| compound | functional | remark | result |
|---|---|---|---|
| P-3m1 MgBr2(0001)/R-3m Ba3V2O8(0001) | r2SCAN+rVV10 | - | work of separation (WoS) 0.215 J/m^2; closest atomic contact across the interface 3.47 Å; interface dipole (ID) 0.118 eV |
| Fm-3m Au(100)/Fm-3m LaTe(100) | r2SCAN+rVV10 | - | work of separation (WoS) 1.85 J/m^2; closest atomic contact across the interface 2.89 Å; contact potential difference (CPD) 2.42 eV |
| P63/mmc MoS2(0001)/P-3m1 HfSe2(0001), lattice match 2 | r2SCAN+rVV10 | - | work of separation (WoS) 0.277 J/m^2; closest atomic contact across the interface 3.42 Å; interface dipole (ID) 0.0202 eV |
| Fm-3m NaI(110)/F-43m BP(110), lattice match 2 | r2SCAN+rVV10 | - | work of separation (WoS) 0.449 J/m^2; closest atomic contact across the interface 2.49 Å; interface dipole (ID) -1.48 eV |
| P4/mmm BaNb4O6(001) on I4/mcm CuAl2(110) | r2SCAN+rVV10 | - | work of separation (WoS) 1.39 J/m^2; closest atomic contact across the interface 1.82 Å; contact potential difference (CPD) -3.44 eV |
| P63mc ZnO(10-10) on Fm-3m CaO(100) | r2SCAN+rVV10 | - | work of separation (WoS) 1.16 J/m^2; closest atomic contact across the interface 2.05 Å; interface dipole (ID) 1.59 eV |
| Fm-3m SrTe(100)/I4/mmm Sr4P2O(001) | r2SCAN+rVV10 | - | work of separation (WoS) 0.987 J/m^2; closest atomic contact across the interface 3.13 Å; interface dipole (ID) 0.890 eV |
| interface between Cr(110) and Al-terminated Ta2AlC(0001) | r2SCAN+rVV10 | - | interfacial cleavage energy 3.66 J/m^2; effective work of adhesion min(W_sep, 2γ_metal) 3.66 J/m^2; film–substrate separation 2.19 Å |
| Fm-3m NaF(100)/I4/mmm Ca4Sb2O(001) | r2SCAN+rVV10 | - | work of separation (WoS) 0.570 J/m^2; closest atomic contact across the interface 2.35 Å; interface dipole (ID) -1.27 eV |
| P-3m1 CaMg2As2(10-11)/Fm-3m CaS(100) | r2SCAN+rVV10 | - | work of separation (WoS) 0.761 J/m^2; closest atomic contact across the interface 2.45 Å; interface dipole (ID) 0.282 eV |
| Im-3m Mo(100) on Pa-3 PdAs2(100) | r2SCAN+rVV10 | - | work of separation (WoS) 3.74 J/m^2; closest atomic contact across the interface 2.50 Å; contact potential difference (CPD) -0.969 eV |
| Im-3m Ta(110)/F-43m BAs(110) | r2SCAN+rVV10 | this method failed a lab check: work of separation | work of separation (WoS) 4.09 J/m^2 |
| P-43m Cu3NbSe4(110) on P-4m2 CdZnTe2(100) [zincblende (110)] | r2SCAN+rVV10 | - | work of separation (WoS) 0.515 J/m^2; closest atomic contact across the interface 2.47 Å; interface dipole (ID) 0.692 eV |
| bilayer VC4O4F(H2O)2 | r2SCAN+rVV10 | - | reversible work of separation per unit interface area 0.391 J/m^2; k_s 45.9 GPa/nm; vertical separation Δz from the lower layer's top atom to the upper layer's bottom atom 0.373 Å |
| Fm-3m CaO(100) on Amm2 BaTiO3(010) | r2SCAN+rVV10 | - | work of separation (WoS) 0.673 J/m^2; closest atomic contact across the interface 2.28 Å; interface dipole (ID) -0.536 eV |
| Pnma LaFeO3(100)/Pnma CaSnO3(100) | r2SCAN+rVV10 | - | work of separation (WoS) 3.01 J/m^2; closest atomic contact across the interface 2.01 Å; interface dipole (ID) -0.187 eV |
| P21/c HfO2(111)/Pbam PbZrO3(100) | r2SCAN+rVV10 | - | work of separation (WoS) 1.12 J/m^2; closest atomic contact across the interface 2.05 Å; interface dipole (ID) 0.253 eV |
| R-3m PdCoO2(0001)/Pm-3n Nb3Ge(110), lattice match 2 | r2SCAN+rVV10 | - | work of separation (WoS) 5.86 J/m^2; closest atomic contact across the interface 2.51 Å; contact potential difference (CPD) 0.838 eV |
| R-3m YOF(01-12)/I41/amd TiO2(101), lattice match 2 | r2SCAN+rVV10 | - | work of separation (WoS) 0.905 J/m^2; closest atomic contact across the interface 1.97 Å; interface dipole (ID) -1.21 eV |
| Cmce Ga(001)/P42/nmc ZrO2(001), lattice match 3 | r2SCAN+rVV10 | this method failed a lab check: work of separation | work of separation (WoS) 0.685 J/m^2 |
| I41/amd Sn(110)/P21/c HfO2(111) | r2SCAN+rVV10 | this method failed a lab check: work of separation | work of separation (WoS) 0.540 J/m^2 |
| P21/c TaON(100) on Pca21 HfO2(100), fit 2 | r2SCAN+rVV10 | - | work of separation (WoS) 3.07 J/m^2; closest atomic contact across the interface 2.00 Å; interface dipole (ID) 0.256 eV |
| P4/nmm CaHCl(001)/I4/mmm Bi2O2Se(101) | r2SCAN+rVV10 | - | work of separation (WoS) 0.220 J/m^2; closest atomic contact across the interface 3.36 Å; interface dipole (ID) 0.0563 eV |
| P-6m2 WC(10-10)/Fm-3m Cu(100) | r2SCAN+rVV10 | - | work of separation (WoS) 3.59 J/m^2; closest atomic contact across the interface 1.91 Å; contact potential difference (CPD) 0.938 eV |
| P63/mmc Ti(10-10)/Fm-3m CaO(100) | r2SCAN+rVV10 | this method failed a lab check: work of separation | work of separation (WoS) 1.49 J/m^2 |
| R-3m RbLuSe2(11-20) on P21/c ZrO2(110) | r2SCAN+rVV10 | - | work of separation (WoS) 0.928 J/m^2; closest atomic contact across the interface 2.20 Å; interface dipole (ID) 0.598 eV |
| F-43m ZnTe(110)/Pnma SrGd2O4(100), lattice match 2 | r2SCAN+rVV10 | - | work of separation (WoS) 0.407 J/m^2; closest atomic contact across the interface 1.89 Å; interface dipole (ID) 1.39 eV |
| Sn(100) on ThO2(111) (fluorite structure) | r2SCAN+rVV10 | this method failed a lab check: a work of adhesion's change between two substrates | interfacial cleavage energy 0.540 J/m^2; effective work of adhesion min(W_sep, 2γ_metal) 0.539 J/m^2; Young contact angle θ_Y 95.3 ° |
| I4/mmm In(101)/P-3m1 Hf2N2S(01-11) | r2SCAN+rVV10 | this method failed a lab check: work of separation | work of separation (WoS) 0.647 J/m^2 |
| P63/mmc Ti(10-11)/F-43m AlAs(110) | r2SCAN+rVV10 | this method failed a lab check: work of separation | work of separation (WoS) 2.55 J/m^2 |
| Fm-3m Ir(100) on I-43d Y2C3(100) | r2SCAN+rVV10 | - | work of separation (WoS) 3.72 J/m^2; closest atomic contact across the interface 1.89 Å; contact potential difference (CPD) 2.79 eV |
| Im-3m W(110) on R3m InGaZnO4(11-20) | r2SCAN+rVV10 | this method failed a lab check: work of separation | work of separation (WoS) 2.45 J/m^2 |